Computed values

* AlMgNOF₆ (Ima2): the Bethe-Salpeter equation for an X-ray absorption spectrum (on r2SCAN's bands) BSE absorption cross-section at the first O K-edge peak 8.91 Mb
* Sn₃Th₅O (P6₃/mcm): r2SCAN net magnetization 0.00 μ_B/atom